Computed values

Al2CrMnO4Cl4 in No. 42 was studied in HSE06, where its calculated band gap equals 1.83 eV.
Within HSE06, the (1 0 0) facet of GaIn2Sc3N6 in No. 12 (14.5-Å-thick slab) (remark: doubtful: the step to a band edge, which was taken from another method's bands, may not hold here) is found to have a calculated band gap of 0.38 eV.
A (0001) slab of TaSi2 (thickness ≈ 11 Å, Mo substituted for the outermost Ta) was studied in PBEsol, where its calculated band gap equals 0.00 eV.
The (11-20) surface of Y3C2I in P-3m1 (5.6 Å film) was studied in HSEsol, where its calculated band gap equals 0.28 eV.